Calculated properties

compound & space group & functional & atomic volume [Å3/atom] \\
\hline
Li3Ag2Cl6 & C2/m & DFT-r2SCAN & 20.1 \\